Simulation summary

Cu3ZnO4 (P-43n) by r2SCAN+U → V/N 10.1 Å³ per atom